Compound & Space group & System & Functional & Remark & Result \\
\hline
rhombohedral InCrO$_{3}$ & No. 161 & +2% (11$\bar{2}$0) biaxial strain, out-of-plane dimension fixed & PBE & - & net spin moment 0.60 μ_B/atom \\
LuMgAlC2 & P-4m2 & - & PET-OMAD-S (machine-learned potential) & without LO-TO splitting & highest phonon wavenumber at q = 0 (without LO–TO splitting) 643 1/cm \\
Si4GeC3 & P-43m & -3% biaxial strain in the (001) plane & PBEsol & - & average DOS within approximately ±0.2 eV of the Fermi level 0.132 states/eV per atom \\
orthorhombic Ca$_{2}$GaIn & No. 38 & - & rev-vdW-DF2 & - & formation enthalpy -0.48 eV atom⁻¹ \\
orthorhombic IrNiSi & No. 38 & - & PBEsol & - & ρ$_{calc}$ 12.24 g/cm^3; mean NN distance 2.323 Å; a 3.510 Å; lattice parameter b 10.66 Å; unit cell dimension c 6.069 Å; mean radius of the first coordination shell around the iridium site 2.582 Å \\
orthorhombic VMn$_{3}$O$_{8}$ & No. 47 & (010) in-plane biaxial strain of +0.5% & PBE & - & volume per atom 9.6 Å3/atom \\
tetragonal Pb$_{2}$ZrHfO$_{6}$ & No. 123 & - & PBE & - & volume per atom 14.5 Å3/atom \\
trigonal W$_{3}$MoS$_{7}$Se & No. 156 & uniaxial [1$\bar{1}$00] strain of -1.5% & GFN1-xTB (tight binding) & doubtful & conduction-band effective mass 1.20 m0 \\
orthorhombic Cu$_{7}$Co & No. 47 & - & vdW-DF-C09 & - & net spin moment 0.19 μ_B/atom \\
tetragonal EuAu$_{4}$Pb$_{6}$ & No. 121 & - & PBE+U & - & formation enthalpy -0.16 eV atom⁻¹ \\
monoclinic CaCH$_{2}$O$_{3}$Cl & No. 12 & (001) in-plane biaxial strain of +1% & r2SCAN & - & calculated min. direct gap 4.177 eV \\
alpha-tin & No. 227 & uniaxial [001] strain of +1.6%, laterally clamped & PBE & - & average DOS within approximately ±0.2 eV of the Fermi level 0.095 states/eV per atom \\
trigonal ScAlN$_{2}$ & No. 156 & - & PBE & - & calculated band gap E$_{g}$ 3.16 eV \\
rhombohedral Cd$_{2}$BiTaO$_{6}$ & No. 148 & - & PBE & - & lowest optical-branch frequency at the BZ center (negative for an imaginary mode) -50.15 1/cm \\
hexagonal Ni$_{7}$Si$_{4}$ & No. 187 & - & PET-OMat-S (machine-learned potential) & - & shear modulus (VRH average) 59.38 GPa; aggregate Young's modulus Y (VRH) 161.4 GPa; C$_{11}$ 309.1 GPa; C$_{12}$ 194.2 GPa; C$_{13}$ 111.2 GPa; C$_{33}$ 284.9 GPa \\
monoclinic MgZnO$_{2}$ & No. 8 & uniaxial [100] strain of +2%, laterally clamped & PBE & - & mean NN distance 2.003 Å; shortest Zn–neighbor distance in the first coordination shell 2.004 Å; longest Zn–X distance (X = first-shell neighbor) 2.032 Å \\
monoclinic K$_{2}$MgHfO$_{4}$ & No. 12 & uniaxial [001] strain of +2% & PBE & doubtful & harmonic mean of the directional hole effective masses 2.048 m0 \\
tetragonal Ba$_{3}$Sr$_{3}$Ge$_{2}$S$_{2}$ & No. 115 & - & PBE & - & formation enthalpy -0.85 eV atom⁻¹ \\
trigonal Mg$_{2}$Br$_{3}$I & No. 156 & uniaxial [11$\bar{2}$0] strain of +1.5% & PBE+D3 & - & calculated min. direct gap 2.985 eV \\
Sn$_{3}$GeSSe$_{7}$ & - & 2D form, under an in-plane biaxial strain of -1% & HSE06+D3(BJ) & doubtful & electron affinity χ 5.19 eV \\
tetragonal BaPbZr$_{2}$O$_{6}$ & No. 123 & - & LDA+U & - & calculated min. direct gap 3.506 eV \\
orthorhombic CoNiPtSi6 & Imm2, #44 & - & revPBE & - & average DOS within approximately ±0.2 eV of the Fermi level 0.146 states/eV per atom \\
rhombohedral CuCoSeTe & No. 160 & - & PET-OMat-S (machine-learned potential) & without LO-TO splitting & highest phonon wavenumber at q = 0 (without LO–TO splitting) 185 1/cm \\
Y4As2Se3 & P-6m2 & - & PBEsol & - & formation enthalpy -1.44 eV atom⁻¹ \\